Compound; Symmetry; Functional; Remark; Net magnetic moment [μB per atom]
Y3ZnIn2; P4/mmm; PBEsol; -; 0.00
CaBi2O4; C2/m; r2SCAN+rVV10; -; 0.00
BeCdGe2As4; I-4; r2SCAN+rVV10; -; 0.00
Gd3RuO7; Cmc21; HSE06; -; 0.00
Ba3Si6O12N2; P-3; r2SCAN+rVV10; -; 0.00
elpasolite Rb2NaCrF6; -; r2SCAN+U; the magnetic order is undecided; 0.30
cuprite Cu2O; -; r2SCAN; -; 0.00
ZrZn2Sn; P4/mmm; r2SCAN; -; 0.00
Hg3CdTe4; P-43m; r2SCAN+rVV10; -; 0.00
KMn3S6; P-3m1; r2SCAN+rVV10; the magnetic order is undecided; 1.00
TiFe6Al6; Immm; r2SCAN; -; 0.92
Lu2Co3Al; R-3m; r2SCAN; the magnetic order is undecided; 0.64